First-principles data

Crystal  Space group  System  Method  Remark  Result
AlAs (aluminum arsenide)  -  complex formed by a hydrogen interstitial and a vacancy on the arsenic sublattice, lowest-energy configuration for each charge state  r2SCAN  not checked against measurements  charge-state +2 relaxation volume, Fermi level pinned to the valence band edge 7.9 Å³; Ω_rel for q = +2 with EF at the conduction-band minimum 1.6 Å³; formation energy shift per percent of tensile biaxial (001) strain, q = +2, at EF = EV -39 meV/%; strain sensitivity of the defect formation energy under [110] uniaxial tensile stress, signed minimum over orientations (q = +2, Fermi level at VBM) -25 meV/%; maximum strain derivative of the defect formation energy over orientations, uniaxial tension along [110], charge state +2, Fermi level at the VBM -14 meV/%
monoclinic hafnia  -  complex formed by tin incorporated on the hafnium sublattice and carbon incorporated on the oxygen sublattice, charge +4, at a 3-fold site of O, C1 symmetry, local vibrational mode: the highest of 3, mainly a stretch of O-C  r2SCAN  -  mode kinetic energy fraction on the defect C 0.72; squared amplitude of the normalised mass-weighted eigenvector on one O atom at a distance of 1.27 Å from the defect C 0.21; mode kinetic energy fraction on O at 1.30 Å from the defect C atom (higher value of 2 such neighbors) 0.04; kinetic energy distribution (KED) fraction for the more weakly contributing of 2 O atoms located 1.30 Å from the defect C 0.02
decomposition of chemisorbed or physisorbed CoHCl to surface-bound CoCl and H on Al/Co-terminated CoAl(110)  -  -  rev-vdW-DF2  this method puts whole depositions too far uphill; the program warned about an electronic state  reaction energy relative to isolated adsorbed species, without coadsorbate interactions -0.32 eV
one V atom on free-standing monolayer 1H-MoS2 with O in place of one S of the upper face  -  -  RPBE on r2SCAN+rVV10 geometries  the same calculation in r2SCAN+rVV10 missed its lab check  E_ads at the most favorable site, referenced to the isolated atom, positive for binding 2.15 eV; energy at the top of the pass-through barrier, relative to the atom far from the sheet 0.31 eV; ΔE_min (ref. adatom on pristine sheet) -0.13 eV; energy of the penetration transition state referenced to the adatom on the pristine sheet 2.33 eV
a 6-atom W cluster on β-Si3N4(10-10) with 4.5 NH2 and 4.5 NH per nm²  -  lowest form found, unreacted with the surface  HSE06+D3(BJ)//r2SCAN+rVV10  the same calculation in r2SCAN+rVV10 missed its lab check; rests on an intact structure that is metastable against reacting with the surface  E_bind per atom, free-atom reference (positive = stable) 4.97 eV; reaction energy for dissociation into adsorbed fragments of 4 and 2 atoms 6.47 eV
gas-phase reaction [LiMe]2 → 2 LiMe  -  -  a collision-limit estimate on ωB97M(2)//PBE0-D3(BJ)  not checked against measurements  log₁₀ of the upper-bound high-pressure-limit rate coefficient in s⁻¹ at 200 °C -3.5; log₁₀ of the upper-bound high-pressure-limit rate coefficient in s⁻¹ at 300 °C 0.0; log₁₀ of the upper-bound high-pressure-limit rate coefficient in s⁻¹ at 400 °C 2.5
free-standing SnO2(001) thin film (rutile, P42/mnm, 16 cation layers)  -  clean slab  r2SCAN+rVV10  not checked against measurements  mean surface M–(μ_2-O) bond distance 2.04 angstrom; average Bader charge on surface O atoms bonded to 2 cations -1.17 e
cubic zinc-blende AlN with 8.33% of the cations substituted by Ca and 8.33% by Zr  -  fully relaxed, single Al40Ca4Zr4N48 SQS  r2SCAN+rVV10  -  CN_eff(N) 3.7; average bond length of N 1.919 angstrom
amorphous In-Zn oxide (In:Zn = 1:1)  -  O atom (bonded to 2 In and 1 Zn; 2.74 Å from the defect) at interstitial H (charge -1; as H on metal; nearest metals Zn at 1.7 Å, In at 1.8 Å, Zn at 2.7 Å, Zn at 2.8 Å and Zn at 2.8 Å)  HSE06 on r2SCAN geometries  such values missed their lab check; a learned potential made the glass; usually not the lowest form at this charge  ¹⁷O NMR quadrupolar coupling parameter C_Q 4.35 MHz
a 4-layer stack of WSe2 in AbA BcB CaC AbA stacking  -  sites lettered from the bottom, anions in capitals, doped by two symmetric gates, carriers at 300 K, atoms held fixed  LDA  not checked against measurements  layer-resolved carrier fraction (layer 3 from the bottom, ne = 1×10¹³ cm⁻²) 0.24; layer-resolved carrier fraction (layer 4 from the bottom, ne = 1×10¹³ cm⁻²) 0.08; layer-resolved carrier fraction (layer 1 from the bottom, ne = 3×10¹³ cm⁻²) 0.31; layer-resolved carrier fraction (layer 2 from the bottom, ne = 3×10¹³ cm⁻²) 0.33; layer-resolved carrier fraction (layer 3 from the bottom, ne = 3×10¹³ cm⁻²) 0.24; layer-resolved carrier fraction (layer 4 from the bottom, ne = 3×10¹³ cm⁻²) 0.12
α-cristobalite SiO2(101) with 4.9 single silanols per nm²  -  reaction La-O-H* + HfCl4 → La-O-HfCl3* + HCl (next cycle's ligand exchange; following O-H* + LaCp3 → O-La(C5H5)2* + CpH and then O-La(C5H5)2* + H2O → O-La(C5H5)(OH)* + CpH and then O-La(C5H5)(OH)* + H2O → O-La(OH)2* + CpH; the grafted La is bonded to two O and two OH of the surface), 1.63 nm² cell  r2SCAN+rVV10  not checked against measurements; the reference surface relaxed to a lower form  adsorption energy before reaction (negative if bound) -2.66 eV; reaction energy for the lowest-energy site found, between separated reactants and separated products -0.71 eV
cubic Al (aluminum)  Fm-3m  randomly distributed substitutional Si on Al sites, N_defects/N_sites = 2.9/100  r2SCAN on PBEsol geometries  -  approx. Al share of PDOS(EF) 95 %; approx. Si share of PDOS(EF) 5 %
gaseous La(CF3)2  -  name: bis(trifluoromethyl)lanthanum  binary-encounter-Bethe (BEB) theory on Hartree-Fock orbitals with an ωB97M-V threshold  not checked against measurements; Hartree-Fock's electronic state may differ from DFT's  maximum total electron-impact ionization cross section 13.6 Å²; electron energy at which the ionization cross section peaks 102 eV
aqueous cleavage of the Si-O bond of Si(OH)2F-OSi(OH)3 (a cluster model of SiO2) by water (helped by acetic acid)  -  with 3 extra explicit water molecules and 1 M etchant, via an associative route  PBE0-D3(BJ)/SMD//B3LYP-D4  this method missed its lab check; the change with temperature is unreliable  log10 of the pseudo-first-order Eyring rate constant per bond in s⁻¹ at 80 °C and 1 mol/L etchant 3.6
bixbyite In2O3(111) ALD starting surface with 3.4 bridging hydroxyls (OH) per nm²  -  reaction O-Sn(NMe2)3* + H2O → O-Sn(NMe2)2(OH)* + HNMe2 (co-reactant's ligand exchange; following O-H* + Sn(NMe2)4 → O-Sn(NMe2)3* + HNMe2; the grafted Sn is bonded to one O of the surface), 1.78 nm² supercell  r2SCAN+rVV10  -  zero-point energy correction to the adsorption energy before reaction 0.09 eV; ΔZPE of reaction (separated reactants → separated products) 0.12 eV
pyridine adsorbed on Ge(100)-(2×1), with one OH and one H on each dimer, and every OH on the same side of the row  -  adsorbed as the whole molecule, 0.78 per square nanometre  r2SCAN+rVV10  -  net atoms-in-molecules (Bader) charge on the adsorbate 0.06 e; shift in the local vacuum level above the surface upon adsorption -0.47 eV
amorphous InGaZnO4  -  O atom (neighbours Ga at 1.84 Å (which has 4 O), Ga at 1.85 Å (4 O), In at 2.21 Å (6 O)), defect-free, quenched sample 8, 1 eV broadening, energy scale calibrated to ZnO's measured peak  LAK with a full core hole on r2SCAN geometries  not checked against measurements; a learned potential made the glass  O K-edge absorption intensity at the top of peak 1 of 2 (as a cross section) 1.18 Mb; σ_abs at O K-edge peak 2 of 2 0.32 Mb
GaAs (gallium arsenide)  -  vanadium incorporated on the gallium sublattice, charge-neutral, N↑ − N↓ = 2  PBEsol  from a small supercell, whose images affect the defect strongly  isotropic on-site force constant of V 11.9 eV/Å²
aqueous cleavage of the Si-O bond of Si(OH)-O at a corner of the cage Si4O6, whose other corners bear H (a cluster model of SiO2) by HF  -  with 3 extra explicit water molecules and 1 M etchant, via an associative route  ωB97M-V/C-PCM//B3LYP-D4  this method missed its lab check  Gibbs free energy of the reactant complex relative to the separated reactants at 25 °C 32.6 kJ/mol; free energy of the Si–F bond-forming transition state TS1 relative to the isolated reactants at 25 °C 49.6 kJ/mol; ΔGIM relative to the sum of the isolated reactants (adduct intermediate, T = 25 °C) 38.3 kJ/mol; ΔG of the product complex vs. separated reactants (25 °C) -60.8 kJ/mol
solid Cu(acac)2  -  molecular crystal, space group P21/c, 2 formula units per primitive cell  r2SCAN+rVV10//rev-vdW-DF2  the same calculation in rev-vdW-DF2 missed its lab check on differences between like compounds; melting and decomposition are ignored; a very soft mode may overstate the entropy and pressure  log₁₀(P_sat/Pa) at 25 °C -6.6; log₁₀(P_sat/Pa) at 100 °C -1.8; log₁₀(P_sat/Pa) at 150 °C 0.4; log₁₀(P_sat/Pa) at 200 °C 2.2; sublimation temperature at 1 Torr vapor pressure 471 K
SiO2 on Si(001) (model 2)  -  Si atom (bonded to 3 O at 1.62 to 1.64 Å and 1 Si at 2.41 Å; 0.2 Å into the Si from the interface) in a stack  HSE06 ΔSCF  atoms' shifts narrowly missed their lab check; one small model of the interface; the frozen core made Si's shifts 12% too large in test molecules  Si 2p binding energy shift relative to the average inside the Si layer 2.65 eV
gas-phase ion-pair formation e⁻ + dmp → (CH3)2NCH2CHCH2⁺ + H⁻ + e⁻  -  parent molecule: 3-dimethylaminopropyl radical  B2GP-PLYP-D3(BJ)//ωB97X-D3(BJ)  not checked against measurements  minimum energy thermochemically required for the reaction at 0 K 8.49 eV
gaseous AlMe(hfac)⁺  -  singlet, cation of: (hexafluoroacetylacetonato)(methyl)aluminium  ωB97X-D3(BJ)  -  Hirshfeld charge q(Al) 0.84 e; Hirshfeld charge on the CH₃ ligand 0.00 e; Hirshfeld charge on the hexafluoroacetylacetonato ligand 0.16 e
Si (silicon)  -  substitutional iridium atom, charge 0, spin 1/2, about C3v symmetry, nucleus: Si with 4 Si at 2.35 to 2.36 Å, 3.95 Å from the atom with the most spin, mean of 3 alike  HSE06  the isotropic part lacks core polarization  ²⁹Si isotropic hf coupling (Axx + Ayy + Azz)/3 -40.5 MHz; ²⁹Si anisotropic HFCC A_aniso (A∥ = A_iso + 2A_aniso) -5.52 MHz